Simulation summary

| compound | space group | system | method | result |
|---|---|---|---|---|
| NbRhCo2Ni2 | Imm2 | - | r2SCAN+rVV10 | DOS within ~0.4 eV of EF 0.936 states/eV per atom; spin polarization near EF -50.44 %; largest on-site spin moment 1.754 Bohr magnetons; ΔE_mix vs. F-43m NbRhNi4 and F-43m NbRhCo4 24.93 meV/atom |
| Ta3W6NbCo2 | No. 71 | - | LDA | DOS within ~0.4 eV of EF 0.871 states/eV per atom; spin polarization near EF -1.94 %; largest on-site spin moment 0.871 Bohr magnetons |
| Zn2CdGe3As6 | C2 | - | WC | DOS within ~0.4 eV of EF 0.138 states/eV per atom |
| Ti4Co2Al3Ga3 | No. 139 | - | r2SCAN+rVV10 | DOS within ~0.4 eV of EF 0.618 states/eV per atom; spin polarization near EF -4.27 %; largest on-site spin moment 0.690 Bohr magnetons; ΔE_mix vs. P4/mmm Ti2CoAl3 and P4/mmm Ti2CoGa3 -6.199 meV/atom |
| Bi2Sn3P6 | No. 160 | cell parameters taken from Bi2Sn3As6 | GGA-PBEsol | DOS within ~0.4 eV of EF 0.252 states/eV per atom |
| La4Pt3O8 | No. 139 | - | HSE06 | DOS within ~0.4 eV of EF 0.151 states/eV per atom |
| Ru2CoNi2 | C2/m | - | LDA (VWN) | DOS within ~0.4 eV of EF 1.354 states/eV per atom; spin polarization near EF -30.25 %; largest on-site spin moment 1.683 Bohr magnetons |
| GaAl5N5P | P3m1 | - | vdW-DF-cx | DOS within ~0.4 eV of EF 0.085 states/eV per atom |
| TaVIr6Al4 | No. 139 | - | rMS-RPBEl | DOS within ~0.4 eV of EF 0.365 states/eV per atom |
| Cd2Gd2NiPtGe4 | No. 21 | - | r²SCAN | DOS within ~0.4 eV of EF 0.272 states/eV per atom; spin polarization near EF -4.57 %; largest on-site spin moment 7.129 Bohr magnetons; ΔE_mix vs. I-4m2 CdGdPtGe2 and I-4m2 CdGdNiGe2 -4.480 meV/atom |
| Sc6Ag4AlIn | No. 139 | - | GGA-PBEsol | DOS within ~0.4 eV of EF 0.869 states/eV per atom; Hill-averaged shear modulus GH 37.13 GPa; E_Hill 97.54 GPa; C11 150.1 GPa; C12 33.30 GPa; C13 76.76 GPa |
| NiWB2 | No. 6 | - | GGA-PBEsol | DOS within ~0.4 eV of EF 0.377 states/eV per atom; highest phonon frequency at q = 0 for the cell used in the calculation 760.4 cm⁻¹; ΔE_mix vs. Cmcm WB and Cmcm NiB 62.61 meV/atom |